r2SCAN+rVV10 predicts that C7H5O2Cl (P2_1) has a distance to the next valence band of 0.00 eV.
r2SCAN meta-GGA predicts that ScNi4B4 (P4_2/nmc) has an electrons per atom (filled shells, Sc 3d) of 1.8, a band centre from the Fermi level (filled shells, Sc 3d) of -2.86 eV, an electrons per atom (filled shells, Ni 3d) of 8.7, a band centre from the Fermi level (filled shells, Ni 3d) of -2.93 eV, an electrons per atom (filled shells, B 2p) of 2.7 and a band centre from the Fermi level (filled shells, B 2p) of -4.88 eV.
r2SCAN meta-GGA gives Sc4Al3Si (Pmm2) a nearest neighbours (Al–Si) of 2.51 Å, a nearest neighbours (Al–Al) of 2.57 Å, a nearest neighbours (Sc–Si) of 2.84 Å and a nearest neighbours (Sc–Al) of 2.88 Å.
r2SCAN meta-GGA gives TaNi4Zn5 (P4/mmm) a states at the Fermi level of 0.49 per eV per atom.